[rev-vdW-DF2] amorphous SiO₂ with a surface OH density of 4.1 nm⁻², band of the antisymmetric Si-Cl stretch of Cl bonded to Si (mixed with the motion of the slab's own bonds; the higher in wavenumber of 2 such; one mode per cell) at the reacting site after the step O-H* + SiCl4 → O-SiCl3* + HCl, 1.5 nm² cell (remark: not checked against measurements; one small patch, and a learned potential made the glass; the product may have lower forms; less sure, as it couples to atoms that were held): infrared band strength per cell for out-of-plane polarisation = 1.7 km/mol
[PBEsol ΔSCF on r²SCAN+rVV10 geometries] β-Si₃N₄(0001) termination carrying 6.0 NH₂ + 6.0 NH per nm², C atom (in C7H14HfN3; bonded to H, 2 C and Hf; one of 5 alike) of the adsorbed product of the step N-Hf(C5H5)(NMe2)2* + N2H4 → N-Hf(C5H5)(NMe2)(NHNH2)* + HNMe2 (earlier: HfCp(NMe2)3 binds at N-H and loses NMe2 as HNMe2), coverage 0.67 per nm² (remark: its lab check passed, but had no case like this; the product may have lower forms): BE(C 1s) relative to E_vac of the surface prior to adsorption (single-line experimental calibration) = 289.07 eV